First-principles data

Q: What does DFT-r2SCAN give for Sr3SiO5 (No. 130)?
A: The formation energy is -3.22 eV/atom.

Q: What does r²SCAN+rVV10 give for α-quartz GeO2 (No. 152)?
A: The formation energy is -1.80 eV/atom.
Measurements on GeO2 (P3121) find a formation enthalpy of -131.7 kcal/mol (quartz type).

Q: What does r²SCAN+rVV10 give for CdAlAsSe (No. 160)?
A: The formation energy is -0.66 eV/atom.

Task: estimate the DFT-r2SCAN result for Sr4V4O11 (R-3m).
Answer: formation energy -2.95 eV/atom

Q: What does DFT-HSE06 give for Bi2GeO5 (No. 36)?
A: The formation energy is -1.38 eV/atom.

Q: What does DFT-r2SCAN give for LaNi2Si (No. 63)?
A: The formation energy is -0.62 eV/atom.

Task: estimate the DFT-r2SCAN result for Nb2RuB2 (No. 128).
Answer: formation energy -0.69 eV/atom

Task: estimate the DFT-r2SCAN result for CeHf7O16 (P1).
Answer: formation energy -3.75 eV/atom

Task: estimate the DFT-r2SCAN result for Sc5W2C7 (Cmmm).
Answer: formation energy -0.57 eV/atom

Q: What does DFT-r2SCAN give for C15 HfFe2 (Fd-3m)?
A: The formation energy is -0.26 eV/atom.

Q: What does r²SCAN+rVV10 give for SbTe2 (P-3m1)?
A: The formation energy is -0.04 eV/atom.

Task: estimate the DFT-r2SCAN result for CaPtAl (No. 62).
Answer: formation energy -1.04 eV/atom

Q: What does DFT-r2SCAN give for YScS2 (No. 166)?
A: The formation energy is -2.17 eV/atom.

Task: estimate the r²SCAN+rVV10 result for NaAlP2S6 (Fdd2).
Answer: formation energy -0.77 eV/atom

Q: What does DFT-r2SCAN give for Sc4Se3S (No. 221)?
A: The formation energy is -1.86 eV/atom.

Q: What does DFT-HSE06 give for Sr4TiN4 (No. 2)?
A: The formation energy is -0.96 eV/atom.

Task: estimate the DFT-r2SCAN result for CuNbTe2 (No. 11).
Answer: formation energy -0.40 eV/atom

Task: estimate the DFT-r2SCAN result for CuRhSnS4 (Imma).
Answer: formation energy -0.59 eV/atom

Q: What does DFT-r2SCAN give for Ba2ZnSb2 (No. 72)?
A: The formation energy is -1.08 eV/atom.

Task: estimate the DFT-r2SCAN result for Li3La7Fe2O16 (No. 8).
Answer: formation energy -3.00 eV/atom

Q: What does DFT-r2SCAN give for delafossite AgAlO2 (No. 166)?
A: The formation energy is -2.19 eV/atom.

Q: What does DFT-r2SCAN give for TiMn (No. 221)?
A: The formation energy is -0.12 eV/atom.

Q: What does DFT-r2SCAN give for Zr2Ir3Si5 (No. 72)?
A: The formation energy is -0.91 eV/atom.

Task: estimate the r²SCAN+rVV10 result for RaIn2P2 (P63/mmc).
Answer: formation energy -0.69 eV/atom